Computed values

According to TASK on r2SCAN geometries, ZnSe (space group F-43m) doped with 6.9×10²⁰ cm⁻³ N occupying 3.12% of the Se sublattice (neutral dopants in a periodic supercell, undoped r2SCAN lattice parameters, without SOC) (remark: not checked against measurements) has an E$_{VBM}$ − E$_{F}$ of 0.134 eV and an E$_{C}$ − E$_{F}$ of 2.759 eV.
According to LAK on r2SCAN geometries, AlP (space group F-43m) doped with 3.8×10²⁰ cm⁻³ Be occupying 1.56% of the Al sublattice (neutral dopants in a periodic supercell, undoped r2SCAN lattice parameters, without SOC) (remark: not checked against measurements) has an E$_{VBM}$ − E$_{F}$ of 0.079 eV and an E$_{C}$ − E$_{F}$ of 2.451 eV.